At the rev-vdW-DF2//r2SCAN+rVV10 level, the reaction 1/2 F2(g) → F(surface) on initially clean Pd(111) after adsorption of 15.3 F atoms per nm² (0.79 nm² cell) (remark: r2SCAN+rVV10 missed its lab check; a rebuilt layer, which a real surface needn't reach; its electronic state is in doubt; r2SCAN+rVV10's magnetism here may be an artefact) shows an average reaction energy from zero to this coverage of -1.95 eV and a mean energy of reaction for raising the coverage from 11.5 per nm² to this value of -1.89 eV.
At the r2SCAN molecular dynamics level, the recoil ejection of Cl from the surface of Cl-modified Mo(100) (1.3 Cl nm⁻² added to the bare surface) (kick along the outward normal to the Cl atom, which has 2 Cl-Mo bonds to the surface and is outermost, 0.79 nm² cell at 0 K, one trajectory after a recoil of 4.892 eV) (remark: the fragment may still share charge with the slab where its flight was stopped) shows a potential energy gained by the system at time 10.19 fs of 0.69 eV, a potential energy gained by the system at time 22.19 fs of 1.77 eV, a potential energy gained by the system at time 36.3 fs of 2.66 eV, a potential energy gained by the system at time 50.09 fs of 3.21 eV and a potential energy gained by the system at time 69.33 fs of 3.63 eV.
According to r2SCAN on HSE06 geometries, N on O's site next to Nb on Hf's site in monoclinic HfO2 [P21/c] (charge -1, spin 1/2, on the O site with 4 Hf at a mean 2.20 Å, about C1 symmetry, nucleus: O with 2 Hf at 2.01 to 2.14 Å and 1 Nb at 2.05 Å, 2.05 Å from the atom with the most spin) (remark: in a test radical the isotropic part was over 25% off the all-electron value) has a ¹⁷O hyperfine coupling (Axx + Ayy + Azz)/3 of -1.07 MHz and an anisotropic ¹⁷O hyperfine coupling constant b (A∥ = a + 2b) of -3.88 MHz.
At the HISS level, an O-vacancy defect with NH added, near the a-SiO2/a-InGaZnO4 heterointerface (0.7 Å into the amorphous InGaZnO4 from interface 2) (remark: one site in one model; a lower structure may be missing; not checked against measurements) shows a NH-radical binding energy (bound if >0), q = +2 before and after binding of 2.28 eV, a NH binding energy referenced to the free radical (EF at the valence band edge EV of amorphous InGaZnO4, positive if favorable) of 2.28 eV, a NH binding energy Eb (vs. free radical, positive = bound, EF at a-InGaZnO4 midgap) of 2.28 eV and an energy gained on binding a free NH radical with the Fermi level at the bottom of the amorphous InGaZnO4 conduction band of 5.30 eV.
According to r2SCAN+rVV10 on rev-vdW-DF2 geometries, an ordered monolayer of the thiol C10H5F17S (R-SH → RS* + H*, R = 1H,1H,2H,2H-perfluorodecyl, H* on a surface anion) on bare tetragonal SrTiO3(001), SrO-ended (3.3 molecules per nm², 1 per cell) (remark: not checked against measurements) has a monolayer formation energy per molecule from the uncoated substrate and the vapor (negative values favorable) of -2.17 eV.
At the rev-vdW-DF2 level, the band of the bend of OH bonded to Hf and Si (the higher in wavenumber of 2 such; one mode per cell) at the reacting site after the step Hf-O-H* + InMe3 → Hf-O-InMe2* + CH4 (earlier: HfCl4 binds at O-H and loses Cl as HCl, then H2O replaces the grafted group's Cl with OH, releasing HCl (three times)) on (101)-oriented alpha-cristobalite SiO2 with 4.9 Q3 Si-OH surface sites per nm² (1.6 nm² cell) (remark: not checked against measurements; the product may have lower forms) shows a per-cell infrared absorption intensity for light polarized normal to the surface of 33 km/mol.
At the G0W0@ωB97X-D3(BJ)//ωB97X-D3(BJ) level, gaseous CF2=CH (name: 2,2-difluorovinyl radical) (remark: not checked against measurements) shows an electron binding energy of occupied level 7, numbered downward from the highest with degenerate levels taken together of 18.3 eV, an electron binding energy of occupied level 8, numbered downward from the highest with degenerate levels taken together of 18.5 eV, an electron binding energy of occupied level 9, numbered downward from the highest with degenerate levels taken together of 18.8 eV, an electron binding energy of occupied level 10, numbered downward from the highest with degenerate levels taken together of 20.0 eV, an electron binding energy of occupied level 11, numbered downward from the highest with degenerate levels taken together of 21.7 eV and an electron binding energy of occupied level 12, numbered downward from the highest with degenerate levels taken together of 25.3 eV.
At the r2SCAN meta-GGA level, Fe migration by the vacancy mechanism in Ni2Si [Pnma] (on Ni's site, paired with a vacancy of Ni, axes b < a < c) shows a Bader charge on Fe in the most stable configuration of 0.26 e, a magnetic moment of Fe in the lowest-energy state of 2.16 Bohr magnetons, a defect-induced volume change upon relaxation, lowest-energy state of -3.2 Å³, a closest Fe-Si contact in the lowest-energy structure of 2.36 Å and a closest Fe-Ni contact in the lowest-energy structure of 2.56 Å.
According to r2SCAN meta-GGA, an In atom (neighbours O at 2.05, 2.12, 2.15 and 2.22 Å; H at 1.89 Å; nearest metal In at 3.13 Å; 1.89 Å from the defect) at an O vacancy holding one H (charge +1; as H on metal; the missing O was bonded to 3 In and 1 Zn; nearest metals In at 2.0 Å, Zn at 2.2 Å, In at 2.2 Å, In at 2.7 Å and Zn at 3.3 Å) in amorphous In-Zn oxide (In:Zn = 2:1) (remark: not checked against measurements; a learned potential made the glass; without the cell's charged background, about 0.2 eV higher per unit of positive charge; with the core hole its sign may differ) has an In 1s binding energy shift in the initial-state approximation, relative to the In mean in the pristine film of 0.30 eV and an initial-state In 1s core-level shift (CLS) from the same atom's binding energy in the pristine structure of 0.27 eV.
At the r2SCAN with HSE06 band edges level, a chromium dopant on a germanium site (CrGe) in zincblende Ge0.5Si0.5 (remark: unreliable, as a larger cell changes the relaxation energy greatly; this method missed its lab check on levels) shows a reorganization energy for hole capture by the q = -1 defect of 0.18 eV.
At the r2SCAN ΔSCF on r2SCAN+rVV10 geometries level, a Xe atom (bonded to Si of the surface) of reacted XeF2 (split into Xe (on Si) and 2 × F (on Si)) on bare β-Si3N4(0001) (coverage 0.67 per nm²) (remark: not checked against measurements; the surface is metastable, as it has a lower form; other products may be lower; less sure, as electrons probably drifted into a level that the hole pulls down) shows a shift in Xe 3d5/2 core ionisation energy relative to xenon attached to 2 F in XeF2 gas of -3.12 eV and a screening contribution to the Xe 3d5/2 binding energy shift with respect to Xe bound to 2 F atoms in gaseous XeF2 of -1.24 eV.
According to LAK on r2SCAN geometries, a Ga atom (bonded to 4 O; 3.78 Å from the defect) at an O vacancy holding one H (charge +1; as H on metal; the missing O was bonded to 2 In, 1 Ga and 1 Zn; nearest metals Zn at 2.0 Å, In at 2.2 Å, In at 2.3 Å, Ga at 2.5 Å and In at 3.3 Å) in amorphous InGaZnO_x (In/Ga/Zn molar ratio 1/2/1) (remark: such values missed their lab check; a learned potential made the glass) has a nuclear quadrupole coupling constant C_Q of ⁷¹Ga of 13.4 MHz.
According to PBEsol on HSE06 geometries, Ga on Al's site next to Zr on Al's site in wurtzite AlN [P63mc] (charge 0, spin 1/2, about Cs symmetry, nucleus: N with 3 Al at 1.85 to 1.87 Å and 1 Zr at 2.14 Å, 2.14 Å from the atom with the most spin) (remark: the sign means little, as η is near 1) has an e²Qq/h (¹⁴N) of 0.52 MHz.
At the r2SCAN meta-GGA level, a Ga atom (bonded to 4 O; to 5 O without the defect; 3.23 Å from the defect) at interstitial H (charge +1; as a hydroxyl; nearest metals Ga at 2.5 Å, Zn at 2.6 Å, Ga at 2.7 Å, In at 2.7 Å and In at 2.8 Å) in amorphous In-Ga-Zn oxide (In:Ga:Zn = 1:1:2) (remark: not checked against measurements; a learned potential made the glass; includes a lasting rearrangement of the glass; without the cell's charged background, about 0.2 eV higher per unit of positive charge; with the core hole its sign may differ) shows a Ga 1s binding energy shift in the initial-state approximation, relative to the Ga mean in the pristine film of 0.53 eV and an initial-state Ga 1s core-level shift (CLS) from the same atom's binding energy in the pristine structure of 0.26 eV.
At the RPBE at r2SCAN's lattice level, the nitrogen–iron complex (N_i–Fe_Ga) in wurtzite GaN (charge 0, Cs symmetry, local vibrational mode: the 3rd highest of 4, in a phonon gap) (remark: its lab check passed, but had no case like this) shows a vibrational frequency in the harmonic approximation of 473 cm-1.
At the HSE06 hybrid DFT level, Ni on Si's site near the interface of pseudomorphic Si0.75Ge0.25 on Si(001) (1.9 Å into the Si from interface 1, at a site bonded to 4 Si) (remark: one site in one model) shows a defect level (-1/-2) above EV of silicon of 1.02 eV and a distance of the (-1/-2) trap level below EC of Si of 0.11 eV.